| compound | symmetry | case | functional | remark | electron effective mass m* [mₑ] |
|---|---|---|---|---|---|
| K2NiCl4 | P4/mmm, tetragonal | - | DFT (r2SCAN) | doubtful | 1.52 |
| In6GaAlN8 | Pm, monoclinic | at 9 GPa | DFT (PBE) | doubtful: the gap is so narrow that the bands may be inverted | 0.04 |
| Rb2SnF6 | P-3, trigonal | +5.4% shear strain between [0001] and [1-100] | DFT (PBE) | - | 0.71 |
| ZrO2 | P42/nmc | - | PBE+U | - | 0.80 |
| MgLu2O4 | I4/mmm | - | DFT (PBEsol) | - | 0.34 |
| W3MoSe4Te4 | Pm | - | DFT (LDA) | doubtful | 0.49 |
| Pb3Zr2SnO9 | P4mm | - | DFT (PBEsol) | - | 0.34 |
| GaTe | - | 2D slab | vdW-DF-cx | - | 0.28 |
| Ga3AlO6 | Cm, monoclinic | -0.5% biaxial strain in the (100) plane | DFT (PBE) | - | 0.27 |
| Ge4SSe3 | Cc, monoclinic | - | DFT (LDA) | - | 0.25 |
| cubic perovskite RbPbI3 | - | on the lattice of CsPbI3 | DFT (PBEsol) | - | 0.15 |
| 3C-GeC | - | - | DFT (LDA) | - | 0.33 |